| compound | space group | method | lowest optical phonon at the zone centre (negative if imaginary) [cm⁻¹] |
|---|---|---|---|
| dititanium nitride | P-3m1, #164 | SevenNet-0 (machine-learned potential) | 200.0 |